DFT results

Formula	Space group	System	Method	Volume [Å³ per atom]
Rb2PdTe2	#71	(001) in-plane biaxial strain of +3%	GGA-PBE	38.9
Ge2VSbTe5	#156	(0001) in-plane biaxial strain of -0.75%	rev-vdW-DF2	27.5